Calculated properties

PBE0-D3(BJ) predicts that gaseous Sn(OMe)2 has a shortest Sn–O bond distance between the central atom and a ligand of 1.964 Å, an upper end of the range of central Sn to ligand O distances of 1.986 Å, an IAO partial charge of the central Sn atom of 0.96 e and a QTAIM atomic charge q(Sn) at the central atom of 1.31 e.